Simulation summary

rhombohedral CdSnPAs (R3m) / PET-OMAD-S (machine-learned potential) / stiffness matrix element C44: 18.54 GPa
trigonal YCuOTe (P3m1) / MACE-MPA-0 (machine-learned potential) / stiffness matrix element C44: 8.88 GPa / VRH Poisson's ratio: 0.367 / polycrystalline P-wave velocity: 3.855 km s⁻¹ / v_t (polycrystal): 1.765 km s⁻¹ / Debye temperature (elastic): 213.2 K